Calculated properties

Si5H3Cl in P3, temperature: 300, doping: 20; r2SCAN's bands with HSE06+D3's correction to the gap (without spin-orbit coupling); computed bandgap used in the calculation (negative if the bands overlap) 1.85 eV